Simulation summary

When the v_Zn–v_Zn center in zinc selenide (ZnSe) (global-minimum configuration found for each charge state) is calculated with DFT-HSE06 (remark: the pair may not be bound; not checked against measurements), the (-3/-4) charge transition level above the VBM at -1.5% hydrostatic volume change is 2.270 eV, the (-3/-4) charge transition level above the VBM at +1.5% hydrostatic volume change is 2.232 eV, the ε(-3/-4) − E_VBM at -2% (001) biaxial strain, lowest-energy orientation is 2.227 eV, the ε(-3/-4) − E_VBM at +2% (001) biaxial strain, lowest-energy orientation is 2.131 eV, the defect level E(-3/-4) − Ev in the most stable orientation, uniaxially stressed along [110] to -1% strain is 2.228 eV and the defect level E(-3/-4) − Ev in the most stable orientation, uniaxially stressed along [110] to +1% strain is 2.231 eV.
We ran DFT-HSE06 on the Li_i–Ti_Hf center in monoclinic hafnium oxide in P21/c (global-minimum configuration found for each charge state) (remark: the supercell may bias an open shell's anisotropy; not checked against measurements) and found that its (+1/0) charge transition level above the VBM at -1.5% hydrostatic volume change is 3.389 eV, its (+1/0) charge transition level above the VBM at +1.5% hydrostatic volume change is 3.341 eV, its ε(+1/0) − E_VBM at -2% biaxial (001) strain is 3.604 eV, its ε(+1/0) − E_VBM at +2% biaxial (001) strain is 3.180 eV, its thermodynamic transition level ε(+1/0) relative to the valence band maximum, uniaxial stress along [100] giving -1% strain is 3.397 eV and its thermodynamic transition level ε(+1/0) relative to the valence band maximum, uniaxial stress along [100] giving +1% strain is 3.300 eV.
We ran DFT-HSE06 on the Ga_Si–Ga_Si center in 4H-silicon carbide (global-minimum configuration found for each charge state) (remark: the spin is unsure; not checked against measurements) and found that its (0/-1) charge transition level above the VBM at -1.5% hydrostatic volume change is 0.362 eV, its (0/-1) charge transition level above the VBM at +1.5% hydrostatic volume change is 0.347 eV, its ε(0/-1) − E_VBM at -2% biaxial (001) strain is 0.378 eV, its ε(0/-1) − E_VBM at +2% biaxial (001) strain is 0.185 eV, its defect level E(0/-1) − Ev in the most stable orientation, uniaxially stressed along [100] to -1% strain is 0.361 eV and its defect level E(0/-1) − Ev in the most stable orientation, uniaxially stressed along [100] to +1% strain is 0.335 eV.
When As on Ga's site next to C on As's site in zinc-blende GaAs in F-43m (in its lowest form at each charge) is calculated with DFT-HSE06, the (+1/0) charge transition level above the VBM at -1.5% hydrostatic volume change is 0.737 eV, the (+1/0) charge transition level above the VBM at +1.5% hydrostatic volume change is 0.688 eV, the ε(+1/0) − E_VBM at -2% (001) biaxial strain, lowest-energy orientation is 0.659 eV, the ε(+1/0) − E_VBM at +2% (001) biaxial strain, lowest-energy orientation is 0.527 eV, the defect level E(+1/0) − Ev in the most stable orientation, uniaxially stressed along [110] to -1% strain is 0.658 eV and the defect level E(+1/0) − Ev in the most stable orientation, uniaxially stressed along [110] to +1% strain is 0.667 eV.
When C on O's site next to interstitial K in α-quartz SiO2 in P3221 (in its lowest form at each charge) is calculated with DFT-HSE06 (remark: the supercell may bias an open shell's anisotropy; not checked against measurements), the (0/-1) charge transition level above the VBM at -1.5% hydrostatic volume change is 4.176 eV, the (0/-1) charge transition level above the VBM at +1.5% hydrostatic volume change is 4.169 eV, the ε(0/-1) − E_VBM at -2% biaxial (001) strain is 4.176 eV, the ε(0/-1) − E_VBM at +2% biaxial (001) strain is 4.155 eV, the defect level E(0/-1) − Ev in the most stable orientation, uniaxially stressed along [100] to -1% strain is 4.173 eV and the defect level E(0/-1) − Ev in the most stable orientation, uniaxially stressed along [100] to +1% strain is 4.161 eV.
When the S_Si–Bi_Si center in silicon (Si) (global-minimum configuration found for each charge state) is calculated with DFT-HSE06, the (+1/0) charge transition level above the VBM at -1.5% hydrostatic volume change is 1.021 eV, the (+1/0) charge transition level above the VBM at +1.5% hydrostatic volume change is 1.038 eV, the ε(+1/0) − E_VBM at -2% (001) biaxial strain, lowest-energy orientation is 0.834 eV, the defect level E(+1/0) − Ev in the most stable orientation, uniaxially stressed along [110] to -1% strain is 0.950 eV and the defect level E(+1/0) − Ev in the most stable orientation, uniaxially stressed along [110] to +1% strain is 1.005 eV.